| Formula | System | Method | Remark | Result |
|---|---|---|---|---|
| a-In–Ga–Zn–O with cation ratio In:Ga:Zn = 4:2:3 | O atom (neighbours Ga at 1.82 Å (which has 4 O), Zn at 2.04 Å (3 O), In at 2.10 Å (5 O); 2.38 Å from the defect) at an O vacancy (charge +2; the missing O was bonded to 2 In, 1 Ga and 1 Zn; nearest metals Zn at 1.8 Å, Ga at 2.5 Å, In at 2.6 Å, In at 2.7 Å and Zn at 3.5 Å), broadening width 1 eV, energies corrected to reproduce the experimental peak in ZnO | r²SCAN with half a core hole | not checked against measurements; a learned potential made the glass; the structure isn't a minimum in HSE06 | O K-edge σ_abs at peak 1 of 4 0.84 Mb; absolute height of the 2nd of 4 peaks in the oxygen K-edge absorption spectrum 1.05 Mb; O K-edge XANES intensity at the top of peak 3 of 4 (as a cross section) 1.07 Mb; oxygen K-edge X-ray absorption cross section at peak 4 of 4 0.67 Mb |
| low-density non-crystalline InGaZnO4 (mass density 4.75 g/cm³) | O atom (neighbours Ga at 1.86 Å (which has 4 O), Ga at 1.88 Å (4 O), In at 2.16 Å (5 O)), pristine structure from quench run 2, 1 eV line broadening, absolute energy scale set by the measured peak of ZnO | LAK with a full core hole on r²SCAN geometries | not checked against measurements; a learned potential made the glass | O K-edge σ_abs at peak 1 of 2 1.30 Mb; absolute height of the 2nd of 2 peaks in the oxygen K-edge absorption spectrum 0.75 Mb |
| a-In–Ga–Zn–O with cation ratio In:Ga:Zn = 1:3:2 | O atom (neighbours Ga at 1.88 Å (which has 4 O), Ga at 2.02 Å (5 O), In at 2.17 Å (6 O)), pristine structure from quench run 3, 1 eV line broadening, absolute energy scale set by the measured peak of ZnO | r²SCAN with a full core hole | not checked against measurements; a learned potential made the glass | O K-edge σ_abs at peak 1 of 2 1.22 Mb; absolute height of the 2nd of 2 peaks in the oxygen K-edge absorption spectrum 0.78 Mb |
| a-In–Ga–Zn–O with cation ratio In:Ga:Zn = 1:1:2 | O atom (neighbours Zn at 1.94 Å (which has 4 O), Zn at 2.02 Å (4 O), Zn at 2.05 Å (4 O), In at 2.14 Å (6 O)), pristine structure from quench run 4, 1 eV line broadening, absolute energy scale set by the measured peak of ZnO | LAK with a full core hole on r²SCAN geometries | not checked against measurements; a learned potential made the glass | O K-edge σ_abs at peak 1 of 3 1.33 Mb; absolute height of the 2nd of 3 peaks in the oxygen K-edge absorption spectrum 0.65 Mb; O K-edge XANES intensity at the top of peak 3 of 3 (as a cross section) 0.58 Mb |
| amorphous In-Ga-Zn oxide (In:Ga:Zn = 2:2:1) | O atom (neighbours Zn at 1.89 Å (which has 4 O), In at 2.05 Å (5 O), In at 2.07 Å (6 O)), defect-free, quenched sample 2, 1 eV broadening, energy scale calibrated to ZnO's measured peak | r²SCAN with a full core hole | not checked against measurements; a learned potential made the glass | O K-edge σ_abs at peak 1 of 5 0.58 Mb; absolute height of the 2nd of 5 peaks in the oxygen K-edge absorption spectrum 0.76 Mb; O K-edge XANES intensity at the top of peak 3 of 5 (as a cross section) 0.84 Mb; oxygen K-edge X-ray absorption cross section at peak 4 of 5 0.76 Mb; oxygen K-edge X-ray absorption cross section at peak 5 of 5 0.57 Mb |
| amorphous In-Ga oxide (In:Ga = 3:1) | O atom (neighbours In at 2.13 Å (which has 7 O), In at 2.14 Å (5 O), In at 2.16 Å (6 O), In at 2.32 Å (6 O)), defect-free, quenched sample 1, 1 eV broadening, energy scale calibrated to ZnO's measured peak | LAK with a full core hole on r²SCAN geometries | not checked against measurements; a learned potential made the glass | O K-edge σ_abs at peak 1 of 3 0.97 Mb; absolute height of the 2nd of 3 peaks in the oxygen K-edge absorption spectrum 0.75 Mb; O K-edge XANES intensity at the top of peak 3 of 3 (as a cross section) 0.93 Mb |
| amorphous In-Ga-Zn oxide (In:Ga:Zn = 3:1:2) | O atom (neighbours Ga at 1.86 Å (which has 5 O), Zn at 1.96 Å (4 O), In at 2.08 Å (6 O); 2.16 Å from the defect) at an O vacancy (charge +2; the missing O was bonded to 2 In and 1 Ga; nearest metals In at 2.2 Å, In at 2.5 Å, Ga at 3.0 Å, Ga at 3.1 Å and In at 3.3 Å), 1 eV broadening, energy scale calibrated to ZnO's measured peak | r²SCAN with a full core hole | not checked against measurements; a learned potential made the glass; includes a lasting rearrangement of the glass | O K-edge σ_abs at peak 1 of 2 0.99 Mb; absolute height of the 2nd of 2 peaks in the oxygen K-edge absorption spectrum 0.74 Mb |
| amorphous InGaO_x (In/Ga = 1/1) | mean spectrum of 8 random O atoms, pristine structure from quench run 1, 1 eV line broadening, absolute energy scale set by the measured peak of ZnO | r²SCAN with a full core hole | not checked against measurements; a learned potential made the glass | O K-edge σ_abs at peak 1 of 2 0.89 Mb; absolute height of the 2nd of 2 peaks in the oxygen K-edge absorption spectrum 0.71 Mb |
| amorphous In-Ga-Zn oxide (In:Ga:Zn = 10:1:1) | O atom (neighbours In at 2.15 Å (which has 6 O), In at 2.22 Å (6 O), In at 2.26 Å (6 O), In at 2.34 Å (5 O); 3.87 Å from the defect) at an O vacancy (charge +2; the missing O was bonded to 3 In and 1 Zn; nearest metals In at 2.5 Å, In at 2.5 Å, In at 2.6 Å, Zn at 2.7 Å and In at 3.3 Å), 1 eV broadening, energy scale calibrated to ZnO's measured peak | r²SCAN with half a core hole | not checked against measurements; a learned potential made the glass | O K-edge σ_abs at peak 1 of 3 1.34 Mb; absolute height of the 2nd of 3 peaks in the oxygen K-edge absorption spectrum 0.99 Mb; O K-edge XANES intensity at the top of peak 3 of 3 (as a cross section) 0.40 Mb |
| amorphous In-Zn oxide (In:Zn = 1:1) | O atom (neighbours In at 2.11 Å (which has 5 O), In at 2.30 Å (6 O), In at 2.31 Å (6 O), Zn at 2.45 Å (5 O)), defect-free, quenched sample 2, 1 eV broadening, energy scale calibrated to ZnO's measured peak | r²SCAN with half a core hole | not checked against measurements; a learned potential made the glass | O K-edge σ_abs at peak 1 of 2 1.16 Mb; absolute height of the 2nd of 2 peaks in the oxygen K-edge absorption spectrum 1.18 Mb |
| amorphous In2O3 | O atom (neighbours In at 2.05 Å (which has 6 O), In at 2.11 Å (6 O), In at 2.20 Å (6 O), In at 2.23 Å (6 O)), pristine structure from quench run 4, 1 eV line broadening, absolute energy scale set by the measured peak of ZnO | r²SCAN with half a core hole | not checked against measurements; a learned potential made the glass | O K-edge σ_abs at peak 1 of 2 1.02 Mb; absolute height of the 2nd of 2 peaks in the oxygen K-edge absorption spectrum 1.22 Mb |
| a-In–Ga–Zn–O with cation ratio In:Ga:Zn = 3:1:1 | O atom (neighbours Zn at 1.93 Å (which has 4 O), Zn at 1.94 Å (4 O), Zn at 1.96 Å (4 O), In at 2.09 Å (5 O); 2.98 Å from the defect) at an O vacancy (charge +2; the missing O was bonded to 2 In and 2 Zn; nearest metals Zn at 2.2 Å, Zn at 2.7 Å, In at 2.9 Å, Ga at 3.1 Å and Ga at 3.1 Å), broadening width 1 eV, energies corrected to reproduce the experimental peak in ZnO | r²SCAN with half a core hole | not checked against measurements; a learned potential made the glass | O K-edge σ_abs at peak 1 of 2 1.18 Mb; absolute height of the 2nd of 2 peaks in the oxygen K-edge absorption spectrum 0.66 Mb |
| a-In–Ga–Zn–O with cation ratio In:Ga:Zn = 1:2:1 | O atom (neighbours Ga at 1.83 Å (which has 4 O), Ga at 1.89 Å (4 O), Zn at 1.92 Å (4 O); 2.41 Å from the defect) at an O vacancy (charge 0; the missing O was bonded to 3 Ga; nearest metals Ga at 1.5 Å, Ga at 1.7 Å, Ga at 2.6 Å, Ga at 3.4 Å and Zn at 3.4 Å), broadening width 1 eV, energies corrected to reproduce the experimental peak in ZnO | r²SCAN with a full core hole | not checked against measurements; a learned potential made the glass | O K-edge σ_abs at peak 1 of 2 1.32 Mb; absolute height of the 2nd of 2 peaks in the oxygen K-edge absorption spectrum 0.38 Mb |
| amorphous InZnO_x (In/Zn = 1/3) | O atom (neighbours Zn at 2.02 Å (which has 4 O), Zn at 2.04 Å (4 O), In at 2.13 Å (5 O), In at 2.57 Å (6 O), In at 2.62 Å (5 O); 1.77 Å from the defect) at an O vacancy (charge +2; the missing O was bonded to 3 In and 1 Zn; nearest metals In at 2.0 Å, In at 2.2 Å, In at 2.6 Å, Zn at 2.8 Å and Zn at 2.9 Å), broadening width 1 eV, energies corrected to reproduce the experimental peak in ZnO | LAK with a full core hole on r²SCAN geometries | not checked against measurements; a learned potential made the glass; includes a lasting rearrangement of the glass | O K-edge σ_abs at peak 1 of 3 1.02 Mb; absolute height of the 2nd of 3 peaks in the oxygen K-edge absorption spectrum 0.72 Mb; O K-edge XANES intensity at the top of peak 3 of 3 (as a cross section) 0.42 Mb |
| amorphous In-Ga-Zn oxide (In:Ga:Zn = 2:1:1) | mean spectrum of 8 random O atoms, defect-free, quenched sample 1, 1 eV broadening, energy scale calibrated to ZnO's measured peak | r²SCAN with half a core hole | not checked against measurements; a learned potential made the glass | O K-edge σ_abs at peak 1 of 2 0.91 Mb; absolute height of the 2nd of 2 peaks in the oxygen K-edge absorption spectrum 0.92 Mb |
| a-In–Ga–Zn–O with cation ratio In:Ga:Zn = 2:1:2 | O atom (neighbours Zn at 2.00 Å (which has 4 O), In at 2.13 Å (6 O), In at 2.13 Å (6 O), In at 2.61 Å (6 O)), pristine structure from quench run 3, 1 eV line broadening, absolute energy scale set by the measured peak of ZnO | r²SCAN with a full core hole | not checked against measurements; a learned potential made the glass | O K-edge σ_abs at peak 1 of 3 1.16 Mb; absolute height of the 2nd of 3 peaks in the oxygen K-edge absorption spectrum 0.80 Mb; O K-edge XANES intensity at the top of peak 3 of 3 (as a cross section) 0.71 Mb |